Computed values

ordered AlTe0.5Se0.5 (R3m, #160), sheet, 2 layers; r2SCAN+rVV10; hole eff. mass (directional harmonic avg.) 0.235 m₀
magnesium mercury zinc sulfide (Mg3HgZn4S8) (R3m, #160); optB88-vdW; hole eff. mass (directional harmonic avg.) 0.412 m₀
rhombohedral bismuth triiodide; revTPSS; hole eff. mass (directional harmonic avg.) 1.251 m₀
ordered WSe0.5Te1.5 (C2/m, #12), sheet, 1 layer; PBEsol; hole eff. mass (directional harmonic avg.) 0.430 m₀